## Zr2Pt2S2Te5Se [#8]
hybrid DFT (HSE06) results
ΔEf: -0.79 eV per atom

## MgLu3O [#221]
DFT (r2SCAN) results
ΔEf: -1.23 eV per atom